Computed values

Q: What does ωB97M-V//ωB97X-D3(BJ) give for the gas-phase reaction in which PH$_{3}$ adds oxidatively to the acetylacetonato complex Ir(acac)(CO)$_{2}$ to produce IrH(acac)(PH$_{2}$)(CO)$_{2}$ (acac: acetylacetonate) (remark: this method missed its lab check on activation energies)?
A: The ΔH‡ (298 K, singlet path, vs. separated reactants) is 84.3 kJ/mol.

Q: What does HSE06 give for Mg on Ga's site with added H near the interface of pseudomorphic Al0.25Ga0.75N on GaN(0001) (4.0 Å into the Al0.25Ga0.75N from interface 1, the Ga face, (0001), of GaN against Al0.25Ga0.75N) (remark: one site in one model; not checked against measurements)?
A: The H binding energy at fixed charge state q = 0 (free-atom reference, positive = bound) is 3.82 eV, the binding energy relative to an isolated H atom (positive if bound) with the Fermi level at the valence band maximum of GaN is 3.82 eV, the energy cost of removing the bound H as a free atom with E$_{F}$ at mid-gap of GaN is 2.34 eV and the binding energy relative to an isolated H atom with the Fermi level at the conduction band minimum of GaN (positive = bound) is 0.74 eV.

Task: estimate the PBEsol ΔSCF on r2SCAN+rVV10 geometries result for a Si atom (bonded to F and 3 C) of intact adsorbed SiMe3F on Ir(111) slab with a p(2×2) array of O adatoms in threefold fcc positions (¼ monolayer) (at a coverage of 0.98/nm²) (remark: its lab check passed, but had no case like this; the hole is probably overscreened in this small cell).
Answer: Si 2p3/2 core-level binding energy relative to E$_{F}$ (calibrated against one experimental peak) 100.95 eV

Q: What does r²SCAN give for an O atom (bonded to 3 In; 2.78 Å from the defect) at interstitial H (charge +1; as a hydroxyl; nearest metals In at 2.5 Å, In at 2.6 Å, In at 2.7 Å, In at 2.8 Å and In at 2.9 Å) in non-crystalline In$_{2}$O$_{3}$ (remark: not checked against measurements; a learned potential made the glass; without the cell's charged background, about 0.2 eV higher per unit of positive charge; with the core hole its sign may differ)?
A: The initial-state O 1s binding energy relative to the average for oxygen in the defect-free film is -0.56 eV and the O 1s BE shift (initial state only, same atom, defective minus pristine) is 0.03 eV.

Task: estimate the r²SCAN result for substitutional Co (on Ti) at the (101) twin interface in Strukturbericht C54 TiSi$_{2}$ (1.24 solute atoms per square nanometre, a-axis shortest, c-axis longest).
Answer: d$_{min}$(Co-Si) 2.36 Å, Bader charge of the Co solute -0.26 e and Δδ$_{n}$ (normal expansion, relative to clean GB) -0.03 Å

Q: What does r²SCAN give for bismuth diffusion by exchange with a vacancy in V$_{2}$N (P-31m) (on the V sublattice, in a pair with one V vacancy)?
A: The Bader charge of Bi in the lowest-energy configuration is -0.42 e, the Bi magnetic moment in the lowest-energy configuration is 0 μB, the ground-state relaxation volume is 7.5 Å3, the minimum Bi-V distance in the ground state is 2.50 Å and the minimum Bi-N distance in the ground state is 2.76 Å.

Q: What does RPBE on r2SCAN+rVV10 geometries give for one Au atom on free-standing monolayer 1H-MoTe2 with two Te vacancies, one in each face and as close as they can be (remark: the same calculation in r2SCAN+rVV10 missed its lab check; at its deepest site the atom has taken the place of one Mo, which it pushed off)?
A: The binding energy at the most stable site, relative to the free atom (positive = bound) is 1.74 eV and the most favourable site energy, adatom on the perfect sheet taken as zero is -1.10 eV.

Q: What does r2SCAN on r2SCAN+rVV10 geometries give for a Co atom (in a molecule with no bond to the surface; bonded to 5 C and Co; one of 2 alike) of intact adsorbed dicobalt hexacarbonyl tert-butylacetylene on β-Si$_{3}$N$_{4}$(0001) (6.0 NH$_{2}$/nm², 6.0 NH/nm²) (at a coverage of 0.67/nm²) (remark: less sure, as electrons probably drifted into a level that the hole pulls down)?
A: The Bader charge of Co with the core hole (hole charge included) is 0.39 e and the number of electrons gained by the adsorbate on core-hole formation from Bader analysis, which overestimates the charge transfer is 0.11.

Q: What does HSE06 give for a magnesium atom occupying a lanthanum lattice site (Mg$_{\mathrm{La}}$) in bixbyite La$_{2}$O$_{3}$ (Wyckoff 8a site, 6-fold coordinated by O, mean neighbour distance 2.45 Å) (remark: this charge state isn't settled)?
A: The nearest-neighbour Mg–O distance, charge state +3 is 1.98 Å and the magnesium displacement from the lattice site in the +3 charge state is 0.72 Å.

Task: estimate the binary-encounter-Bethe (BEB) theory on G0W0 levels//ωB97X-D3(BJ) result for gaseous AlMeBr (name: bromo(methyl)aluminium) (remark: not checked against measurements).
Answer: Maxwellian EII rate coefficient at kT_e = 2 eV 5.8e-16 m³/s, Maxwellian EII rate coefficient at kT_e = 3 eV 3.9e-15 m³/s, Maxwellian EII rate coefficient at kT_e = 5 eV 2.1e-14 m³/s and Maxwellian EII rate coefficient at kT_e = 10 eV 9.5e-14 m³/s

Q: What does HSE06 on r2SCAN+rVV10 geometries give for Sr-doped antipolar orthorhombic Pbca Hf$_{0.5}$Zr$_{0.5}$O$_{2}$ with 6.25% Sr on the cation sites and 3.12% charge-compensating O vacancies on the O sites (in-plane cell vectors of the polar phase's (001) plane scaled by 0% biaxial strain, own orientation of lowest energy, one special quasi-random Hf$_{15}$Zr$_{15}$Sr$_{2}$O$_{62}$ cell) (remark: not checked against measurements)?
A: The shift of the highest occupied level from its position in the polar Pca2_1 film, using anion alignment is -0.11 eV and the conduction band edge relative to that of the polar Pca21 film, with levels aligned at the anions is 0.23 eV.

Q: What does DD-RSH-CAM give for Na on Ti's site in tetragonal BaTiO3 (P4mm) (remark: the perfect host is probably unstable at 0 K)?
A: The (+/3−) CTL above the VBM is 1.25 eV and the (+/3−) CTL below the CBM is 3.07 eV.

Q: What does RPBE-D3//r2SCAN+rVV10 give for Zr(NMe2)4 adsorbed on bare In0.5Ga0.5As(110) (coverage 0.51 per nm², intact) (remark: the same calculation in r2SCAN+rVV10 missed its lab check; the alloy is an ordered stand-in)?
A: The E$_{slab}$+ads − E$_{slab}$ − E$_{ads}$,free is -1.53 eV.

Q: What does LDA give for a (001) superlattice of rock-salt MgO and ZnO (1 and 1 cation planes in turn, stress-free, space group P4/mmm) (remark: not checked against measurements)?
A: The computed band gap E$_{g}$ is 1.80 eV.

Task: estimate the ωB97X-D3(BJ) result for gaseous La(OH)(OEt)2 (name: diethoxo(hydroxo)lanthanum).
Answer: net Hirshfeld charge on the La atom 1.05 e, sum of Hirshfeld atomic charges over the OH ligand -0.36 e and per-ligand Hirshfeld charge of ethoxo -0.34 e

Q: What does ωB97M-V/SMD//B3LYP-D4 give for the aqueous cleavage of the Si-O bond of SiF-O at a corner of the cage Si4O6, whose other corners bear H (a cluster model of SiO2) by water (helped by H3PO4) (3 additional explicit water molecules, 1 M etchant, associative mechanism) (remark: this method missed its lab check)?
A: The free energy of the product complex with respect to the isolated reactants at 25 °C is -62.5 kJ/mol.